DFT results

* TiPdSi in No. 62: HSEsol volume 14.3 Å³ per atom